Simulation summary

Formula & Symmetry & System & Functional & Remark & Result \\
\hline
tetragonal Mo₂N & I4₁/amd, tetragonal & free-standing 1.12 nm thick (101) film, 18 atomic layers, Mo termination on both faces, as-cut d_12 = 0.94 Å to the mixed Mo/N subsurface layer & PBEsol on rescaled r²SCAN geometries & this method missed its lab check on elements' work functions & Φ 3.98 eV \\
orthorhombic TiSi & Pnma, orthorhombic & free-standing 1.02 nm diameter [100] nanowire, wire stoichiometry Ti₁₈Si₁₈, 36 atoms in the 1D unit cell & DFT (r2SCAN) & this method missed its lab check on elements' work functions; magnetic here, unlike the bulk, perhaps spuriously & Φ 3.98 eV \\
CH₃-covered Rh(100) & - & A = 1.16 nm² & rev-vdW-DF2 & - & work function Φ at 6.9 nm⁻² 4.80 eV; average net Bader charge on each adsorbate at 6.9 nm^-2 -0.15 e; work function Φ at 8.6 nm⁻² 4.66 eV; average net Bader charge on each adsorbate at 8.6 nm^-2 -0.17 e; work function Φ at 10.3 nm⁻² 4.63 eV; average net Bader charge on each adsorbate at 10.3 nm^-2 -0.16 e \\
cubic AlOs & Pm3̄m, cubic & free-standing 0.21 nm thick (110) film, 1 monolayer & RPBE on rescaled r²SCAN geometries & this method missed its lab check on elements' work functions; the relaxation wasn't fully converged & Φ 4.75 eV \\
cubic AlNb₃ & Pm3̄n, cubic & free-standing 0.2 nm thick (100) film, 1-atomic-layer film, both surfaces terminated by mixed Al/Nb & DFT (r2SCAN) & this method missed its lab check on elements' work functions; magnetic here, unlike the bulk, perhaps spuriously & Φ 3.95 eV \\
Pt2Si & I4/mmm & free-standing 0.61 nm thick (112) film, 3 atomic layers & PBEsol on rescaled r²SCAN geometries & this method missed its lab check on elements' work functions & Φ 5.18 eV \\
W2N & I41/amd & free-standing 0.46 nm diameter [100] nanowire, 6 atoms per repeat, as W4N2 & RPBE on rescaled r²SCAN geometries & this method missed its lab check on elements' work functions; run without spin, though it may be magnetic & Φ 3.44 eV \\
tetragonal MoSi₂ & I4/mmm, tetragonal & free-standing 1.19 nm thick (101) film, 12 atomic layers, Si termination top and bottom, bulk-truncated d_12(Si–Mo) = 0.99 Å, ordered Cl adatoms (7.4 nm⁻²) on the top face only & DFT (r2SCAN) & this method missed its lab check on elements' work functions & electron work function W, mean of the top and bottom sides 4.63 eV \\
tetragonal TaP & I4₁md, tetragonal & free-standing 1.14 nm thick (001) film, non-symmetric slab, 8 layers of atoms, tantalum-terminated upper face decorated with ordered hydrogen adatoms at an areal density of 9 nm⁻² & DFT (r2SCAN) & this method missed its lab check on elements' work functions & electron work function W, mean of the top and bottom sides 5.34 eV \\
initially bare Si-Co-Si-trilayer-terminated CoSi₂(111) after adsorption of 16.4 Br per nm² & - & cell area 1.10 nm² & r²SCAN+rVV10 & a rebuilt layer, which a real surface needn't reach; r2SCAN+rVV10's magnetism here may be an artefact & WF 5.08 eV; change in surface work function compared with the surface before modification -0.25 eV \\
initially bare ZrN(100), after adsorbing 9.5 H per nm² & - & 0.84 nm² cell & RPBE//r²SCAN+rVV10 & - & WF 4.49 eV; change in surface work function compared with the surface before modification 2.37 eV \\
initially unpassivated palladium (111) surface with chlorine adsorbed to an areal density of 7.6 atoms/nm² & - & cell area 0.79 nm² & rev-vdW-DF2//r²SCAN+rVV10 & its electronic state is in doubt; r2SCAN+rVV10 missed its lab check on level shifts; r2SCAN+rVV10's magnetism here may be an artefact & WF 6.22 eV; change in surface work function compared with the surface before modification 0.72 eV \\
Os2Al3 & I4/mmm & free-standing 0.63 nm diameter [110] nanowire, 10 atoms per repeat, as Al6Os4 & RPBE on rescaled r²SCAN geometries & this method missed its lab check on elements' work functions & Φ 4.05 eV \\
initially unpassivated gold (100) surface with iodine adsorbed to an areal density of 3.0 atoms/nm² & - & cell area 1.34 nm² & RPBE//r²SCAN+rVV10 & r2SCAN+rVV10 missed its lab check on level shifts & WF 4.90 eV; change in surface work function compared with the surface before modification 0.05 eV \\
initially clean NiSi(010) (Pnma setting, b the shortest axis) after adsorption of 3.5 N/nm² & - & cell area 1.13 nm² & rev-vdW-DF2//r²SCAN+rVV10 & a rebuilt layer, which a real surface needn't reach; the starting surface has a lower form & WF 4.91 eV; change in surface work function compared with the surface before modification 0.04 eV \\
initially unpassivated iridium (111) surface with oxygen adsorbed to an areal density of 23.6 atoms/nm² & - & cell area 0.76 nm² & RPBE//r²SCAN+rVV10 & a rebuilt layer, which a real surface needn't reach; r2SCAN+rVV10 missed its lab check on level shifts; r2SCAN+rVV10's magnetism here may be an artefact & WF 5.49 eV; change in surface work function compared with the surface before modification 0.13 eV \\